Crystal	System	Method	Substitution energy [eV]
A15 Nb₃Au	Bi at the Nb position (Bi_Nb), 1 in 24	DFT-PBEsol	1.1